DFT results

* EuMg$_{2}$H$_{6}$ (#123): PBEsol+U largest spin moment on one atom 6.717 μB
* NaAgCdSe$_{2}$(11-20) (#156), 8.7 Å film: vdW-DF-cx (remark: doubtful: it includes the strain energy of another functional's geometry) surface energy 0.52 J/m2
* V$_{2}$FePt$_{3}$, film, in (010) orientation,, about 11 Å thick ({110} on the underlying tetragonal axes): vdW-DF2 (remark: not the ground state; doubtful) work function 4.72 eV
* Zr$_{3}$Co$_{2}$Cu(110) (#123), 6.7 Å film: MACE-MPA-0 (machine-learned potential) surface energy 1.48 J/m2
* BaMg$_{3}$(110) (#225), 11.0 Å film: HSE06 density of states within about 0.2 eV of the Fermi level 0.663 states/eV per atom
* Rh$_{5}$NiIn$_{6}$ (#10): r2SCAN calculated band gap 0.00 eV
* Pt$_{2}$NiSi$_{4}$(11-20) (#166), 9.4 Å film: vdW-DF-cx density of states within about 0.2 eV of the Fermi level 0.439 states/eV per atom
* YGe$_{2}$NbO$_{6}$(010) (#38), 9.3 Å film: SOGGA ionization potential 6.14 eV
* BaIrPdO$_{6}$(11-20) (#149), 10.5 Å film: BEEF-vdW (remark: doubtful: it includes the strain energy of another functional's geometry) surface energy 0.93 J/m2
* ordered Hf$_{0.5}$Ti$_{0.5}$S$_{2}$ (#2): r2SCAN+D3(BJ) volume 20.7 Å³/atom
* Zr$_{3}$CoNi$_{2}$Al$_{3}$, film, in (10-10) orientation,, about 12 Å thick (on the ordered crystal's own axes), with Pd for the outermost Ni: HSE06 density of states within about 0.2 eV of the Fermi level 0.516 states/eV per atom
* Na3Ca3Sb2Bi (P-62m): PBEsol volume 28.7 Å³/atom
* Ni4ZnO5 (Immm), (001) surface, 21.9 Å film: r2SCAN (remark: not the ground state) surface energy 1.98 J/m2
* Mn$_{3}$Se$_{4}$Te$_{2}$ (#156), neutral Se vacancy ($\mathrm{V_{Se}}$) (site 1 of 4), 36-atom cell: rVV10 density of states within about 0.4 eV of the Fermi level 0.568 states/eV per atom, spin polarisation near the Fermi level 2.53 %, net spin moment of the cell 37.62 μB, largest spin moment on one atom 3.559 μB
* VPdTe4, Fe substituting for V in a sheet, 1 in 6: r2SCAN (remark: doubtful) net spin moment of the cell 7.56 μB
* Cu3Au-type PtCu$_{3}$, Cr atom occupying a Pt lattice site ($\mathrm{Cr_{Pt}}$), 1 in 8: PBEsol (remark: doubtful: the average over energy may be far from the value at the Fermi level itself, and can even change the other way) density of states within about 0.4 eV of the Fermi level 0.480 states/eV per atom